Calculated properties

MgHgS2 in Pmc21, (110) surface, 10.6 Å film
functional: PBEsol+D3(BJ)
calculated VBM–CBM gap: 1.66 eV